DFT results

Task: estimate the LAK with a full core hole on r2SCAN geometries result for an O atom (of a hydroxyl; neighbours Ga at 1.88 Å (which has 4 O), Ga at 1.96 Å (5 O); H at 0.982 Å; 0.98 Å from the defect) at interstitial H (charge +1; as a hydroxyl; nearest metals Ga at 2.5 Å, Ga at 2.5 Å, Ga at 2.7 Å, Ga at 2.9 Å and Ga at 3.1 Å) in a-Ga2O3 (spectral broadening 1 eV, measured ZnO peak used as the energy calibration standard) (remark: such values missed their lab check; a learned potential made the glass).
Answer: E_onset (O K-edge, σ = 0.25 Mb) 534.21 eV, intensity-weighted mean energy of the O K-edge absorption (528–548 eV) 540.05 eV, O K-edge XAS peak position (1st of 4 peaks) 535.6 eV, O K-edge NEXAFS peak energy (2nd peak out of 4) 537.1 eV, O K-edge photoabsorption peak location (no. 3 of 4) 544.2 eV and O K-edge XANES peak energy (peak 4 of 4) 547.2 eV

Q: What does r2SCAN with a full core hole give for an O atom (neighbours In at 2.08 Å (which has 5 O), In at 2.12 Å (5 O), In at 2.24 Å (6 O), In at 2.27 Å (6 O); 3.43 Å from the defect) at an O vacancy (charge +2; the missing O was bonded to 4 In; nearest metals In at 2.3 Å, In at 2.5 Å, In at 2.6 Å, In at 2.7 Å and Zn at 3.2 Å) in a-InZnO (In:Zn = 5:1) (spectral broadening 1 eV, measured ZnO peak used as the energy calibration standard) (remark: such values missed their lab check; a learned potential made the glass)?
A: The E_onset (O K-edge, σ = 0.25 Mb) is 531.21 eV, the intensity-weighted mean energy of the O K-edge absorption (528–548 eV) is 538.38 eV, the O K-edge XAS peak position (1st of 3 peaks) is 533.1 eV, the O K-edge NEXAFS peak energy (2nd peak out of 3) is 538.8 eV and the O K-edge photoabsorption peak location (no. 3 of 3) is 541.3 eV.

Q: What does r2SCAN with half a core hole give for an O atom (of a hydroxyl; neighbours Zn at 2.07 Å (which has 4 O), In at 2.12 Å (5 O); H at 0.974 Å; 0.97 Å from the defect) at interstitial H (charge +1; as a hydroxyl; nearest metals Zn at 2.4 Å, Zn at 2.5 Å, In at 2.6 Å, Ga at 2.6 Å and In at 2.7 Å) in amorphous oxide with a metal composition of In:Ga:Zn = 1:3:2 (spectral broadening 1 eV, measured ZnO peak used as the energy calibration standard) (remark: such values missed their lab check; a learned potential made the glass)?
A: The E_onset (O K-edge, σ = 0.25 Mb) is 533.27 eV, the intensity-weighted mean energy of the O K-edge absorption (528–548 eV) is 539.58 eV and the position of the only O K-edge absorption peak is 539.0 eV.

Q: What does LAK with a full core hole on r2SCAN geometries give for an O atom (neighbours Zn at 1.90 Å (which has 4 O), Zn at 1.93 Å (4 O), Zn at 1.95 Å (4 O), Zn at 1.97 Å (4 O)) in a-InZnO (In:Zn = 1:5) (non-defective cell, melt-quench realization 5, spectrum broadened by 1 eV, photon energies calibrated using the experimental ZnO peak) (remark: such values missed their lab check; a learned potential made the glass)?
A: The E_onset (O K-edge, σ = 0.25 Mb) is 532.27 eV, the intensity-weighted mean energy of the O K-edge absorption (528–548 eV) is 539.15 eV, the O K-edge XAS peak position (1st of 3 peaks) is 537.1 eV, the O K-edge NEXAFS peak energy (2nd peak out of 3) is 543.8 eV and the O K-edge photoabsorption peak location (no. 3 of 3) is 546.9 eV.

Q: What does r2SCAN with half a core hole give for a random O atom in amorphous oxide with a metal composition of In:Ga:Zn = 1:3:6 (in the absence of defects) (remark: such values missed their lab check; a learned potential made the glass)?
A: The average O K-edge XAS onset for the 9 atoms with 1 Ga and 2 Zn nearest neighbors (σ_abs = 0.25 Mb, 1 eV broadening, calibrated against the measured peak of ZnO) is 532.18 eV, the average O K-edge XAS onset for the 9 atoms with 1 Ga and 3 Zn nearest neighbors (σ_abs = 0.25 Mb, 1 eV broadening, calibrated against the measured peak of ZnO) is 532.49 eV, the average O K-edge XAS onset for the 3 atoms with 1 In and 2 Ga nearest neighbors (σ_abs = 0.25 Mb, 1 eV broadening, calibrated against the measured peak of ZnO) is 532.58 eV, the site-averaged O K-edge XANES onset energy (6 sites with 1 In, 1 Ga, and 1 Zn nearest neighbors, 0.25 Mb cross-section criterion, 1 eV broadening, energy scale aligned with the measured ZnO peak) is 531.95 eV, the site-averaged O K-edge XANES onset energy (7 sites with 1 In, 1 Ga, and 2 Zn nearest neighbors, 0.25 Mb cross-section criterion, 1 eV broadening, energy scale aligned with the measured ZnO peak) is 531.98 eV and the average O K-edge XAS onset for the 3 atoms with 1 In and 2 Zn nearest neighbors (σ_abs = 0.25 Mb, 1 eV broadening, calibrated against the measured peak of ZnO) is 531.44 eV.

Task: estimate the r2SCAN with half a core hole result for an O atom (neighbours Ga at 1.85 Å (which has 4 O), Zn at 1.89 Å (4 O), Zn at 1.92 Å (4 O)) in amorphous oxide with a metal composition of In:Ga:Zn = 1:1:4 (non-defective cell, melt-quench realization 5, spectrum broadened by 1 eV, photon energies calibrated using the experimental ZnO peak) (remark: such values missed their lab check; a learned potential made the glass).
Answer: E_onset (O K-edge, σ = 0.25 Mb) 532.21 eV, intensity-weighted mean energy of the O K-edge absorption (528–548 eV) 539.01 eV, O K-edge XAS peak position (1st of 3 peaks) 535.9 eV, O K-edge NEXAFS peak energy (2nd peak out of 3) 543.3 eV and O K-edge photoabsorption peak location (no. 3 of 3) 546.2 eV

Q: What does r2SCAN with a full core hole give for an O atom (neighbours Ga at 1.79 Å (which has 4 O), Ga at 1.83 Å (4 O), Zn at 2.12 Å (5 O)) in a-GaZnO (Ga:Zn = 1:5) (non-defective cell, melt-quench realization 5, spectrum broadened by 1 eV, photon energies calibrated using the experimental ZnO peak) (remark: such values missed their lab check; a learned potential made the glass)?
A: The E_onset (O K-edge, σ = 0.25 Mb) is 532.23 eV, the intensity-weighted mean energy of the O K-edge absorption (528–548 eV) is 538.93 eV, the O K-edge XAS peak position (1st of 3 peaks) is 534.5 eV, the O K-edge NEXAFS peak energy (2nd peak out of 3) is 538.0 eV and the O K-edge photoabsorption peak location (no. 3 of 3) is 546.1 eV.

Task: estimate the r2SCAN with half a core hole result for an O atom (neighbours In at 2.08 Å (which has 5 O), In at 2.16 Å (5 O), In at 2.23 Å (5 O), In at 2.24 Å (4 O); 2.61 Å from the defect) at an O vacancy (charge 0; the missing O was bonded to 4 In; nearest metals In at 1.7 Å, In at 2.0 Å, In at 2.3 Å, In at 2.7 Å and In at 3.4 Å) in a-In2O3 (spectral broadening 1 eV, measured ZnO peak used as the energy calibration standard) (remark: such values missed their lab check; a learned potential made the glass).
Answer: E_onset (O K-edge, σ = 0.25 Mb) 531.29 eV, intensity-weighted mean energy of the O K-edge absorption (528–548 eV) 538.52 eV, O K-edge XAS peak position (1st of 3 peaks) 532.9 eV, O K-edge NEXAFS peak energy (2nd peak out of 3) 539.7 eV and O K-edge photoabsorption peak location (no. 3 of 3) 545.3 eV